Relaxed structures from a DFT study of one impact of a neutral 25 eV Ar atom on hydroxylated monoclinic HfO2(-111), with 2.3 terminal OH and 2.3 bridging OH per nm², after adding 3.1 HF per nm²; incident along the normal, on a line that passes 0.31 Å from Hf 2.1 Å below the top and 1.68 Å from O 1.6 Å below the top

They can include metastable forms, forms that only their symmetry keeps from distorting, and reference structures, such as a clean host or a free molecule. Many lattices were held, and may come from another functional. Learned potentials proposed many of the starting structures, and made any amorphous part.

A slab (4 F, 16 H, 48 Hf and 102 O atoms), relaxed in r2SCAN with the first 39 atoms held:
170
Lattice="11.8704 0 0 -4.9449 11.0328 0 0 0 28.5" pbc="T T F"
H 5.751 0.775 2.004
H 0.148 4.439 2
H 6.411 8.122 2.001
O 6.536 0.742 2.556
O 0.933 4.409 2.553
O 7.196 8.091 2.554
H 7.313 2.317 2.789
H 1.708 5.995 2.787
H -3.897 9.674 2.787
O 7.827 3.063 3.194
O 2.221 6.74 3.193
O -3.384 10.418 3.194
O 10.59 0.437 3.717
O 4.985 4.115 3.717
O -0.62 7.793 3.717
O 4.18 0.523 3.891
O -1.425 4.201 3.891
O 4.84 7.878 3.891
O 1.743 1.992 4.309
Hf 9.5 2.307 4.263
O 8.008 5.67 4.308
Hf 3.895 5.984 4.263
O 2.403 9.348 4.307
Hf -1.71 9.662 4.263
Hf 6.26 0.164 4.485
O 8.253 0.694 4.528
Hf 3.756 2.563 4.468
Hf 0.655 3.841 4.484
O 2.648 4.372 4.528
Hf -1.849 6.241 4.467
Hf 6.92 7.519 4.484
O -2.957 8.05 4.527
Hf 4.416 9.918 4.467
Hf 0.508 0.409 4.787
Hf 6.774 4.087 4.787
Hf 1.168 7.764 4.787
O 5.817 2.115 5.188
O 0.213 5.793 5.187
O 6.478 9.47 5.187
O -0.557 2.243 5.381
O 5.707 5.921 5.379
O 0.105 9.599 5.384
O 8.512 3.205 5.739
O 2.906 6.886 5.735
O -2.696 10.56 5.742
O 3.712 2.788 6.444
O -1.901 6.471 6.437
O 4.369 10.15 6.443
O 6.629 0.162 6.823
O 1.022 3.828 6.82
O 7.285 7.512 6.821
O 0.203 0.292 6.952
O 6.469 3.971 6.951
O 0.864 7.649 6.96
Hf 5.494 1.975 7.316
Hf -0.127 5.654 7.306
Hf 6.148 9.339 7.316
O 4.212 0.398 7.554
Hf -0.264 2.28 7.579
O -1.391 4.068 7.552
Hf 5.997 5.96 7.569
O 4.871 7.753 7.556
Hf 0.395 9.644 7.58
O 9.636 1.663 7.742
O 4.027 5.339 7.741
O -1.569 9.018 7.748
Hf 8.522 3.483 7.766
Hf 2.913 7.173 7.757
Hf -2.691 10.844 7.777
Hf 8.377 0.099 8.035
Hf 2.776 3.758 8.017
Hf -2.836 7.457 8.023
O 1.767 1.789 8.365
O 8.043 5.468 8.356
O 2.433 9.155 8.355
O 1.63 5.621 8.542
O 7.233 1.96 8.565
O -3.975 9.31 8.56
O 4.508 2.863 8.91
O -1.125 6.527 8.882
O 5.161 10.229 8.902
O -0.281 2.599 9.616
O 6 6.267 9.598
O 0.393 9.991 9.613
O 8.868 3.551 9.982
O 3.261 7.218 9.957
O -2.337 10.904 9.994
O 8.047 0.023 10.166
O 2.442 3.67 10.151
O -3.154 7.368 10.16
Hf 1.428 1.722 10.521
Hf 7.726 5.385 10.475
Hf 2.094 9.074 10.495
O 0.832 7.481 10.618
Hf 1.959 5.669 10.715
O 0.194 0.131 10.765
Hf 7.571 2.017 10.827
O 6.454 3.82 10.769
Hf -3.637 9.374 10.828
Hf 4.51 3.186 10.918
Hf -1.11 6.893 10.894
Hf 5.163 10.565 10.919
O 5.629 1.387 11.019
O 0.01 5.083 10.981
O 6.281 8.755 10.971
Hf 5.012 7.176 11.144
Hf -1.227 3.483 11.211
Hf -0.568 10.813 11.223
O 9.614 1.526 11.538
O 4.023 5.169 11.491
O -1.59 8.88 11.539
O 3.21 1.647 11.748
O 9.456 5.335 11.748
O 3.873 9.022 11.677
O 0.474 2.602 12.102
O 6.79 6.333 12.058
O 1.13 9.874 12.11
O 2.012 6.123 12.699
O 7.586 2.398 12.839
O -3.611 9.681 12.846
O -0.812 6.95 13.034
O 5.504 10.617 13.103
O 4.838 3.253 13.167
O 4.618 7.068 13.223
O 10.266 3.41 13.334
O -0.902 10.74 13.372
Hf 9.312 1.4 13.642
Hf 3.714 5.108 13.612
Hf -1.892 8.765 13.693
O 2.432 3.537 13.825
Hf 3.491 1.691 13.874
Hf -2.021 5.37 13.898
Hf 4.271 9.034 13.855
O 3.118 10.848 13.864
Hf 6.73 6.653 14.002
O 1.618 1.136 14.233
Hf 0.429 2.965 14.178
O 7.886 4.834 14.226
Hf 0.966 6.869 14.22
O -3.089 7.164 14.217
O 2.347 8.417 14.228
Hf 1.161 10.16 14.185
Hf 6.556 3.342 14.414
O 6.241 8.579 14.491
Hf -4.678 10.588 14.484
O -0.049 5.082 14.605
O 5.573 1.242 14.676
O 11.05 1.4 14.716
O 5.466 5.182 14.69
O -0.122 8.611 14.795
O 2.535 5.873 15.287
O -2.861 9.712 15.303
O 8.317 2.336 15.362
H 5.668 1.196 15.65
H 2.19 5.112 15.793
H 9.174 3.728 16.007
O 4.208 9.385 16.04
H 8.079 1.756 16.104
O 3.466 2.139 16.063
F 1.028 3.135 16.124
O 9.716 4.571 16.059
F 1.724 10.413 16.127
H -2.885 9.407 16.222
H 2.58 2.524 16.321
F 5.934 3.12 16.321
H 3.371 9.824 16.343
H -1.28 4.335 16.424
H 5.029 9.774 16.445
F 6.634 10.41 16.399
H 4.22 2.649 16.454
